Computed values

With HSE06 hybrid DFT, we obtain for Al3InN4 (P-43m) (remark: doubtful: it includes the strain energy of another functional's geometry) a mixing energy relative to AlN and InN in the F4̄3m structure of 58.74 meV per atom.

Calculations on ordered Al₀.₂₅In₀.₇₅N (P4̄3m) with revM06 (remark: doubtful: it includes the strain energy of another functional's geometry) yield a mixing energy relative to AlN and InN in the F4̄3m structure of 39.25 meV per atom.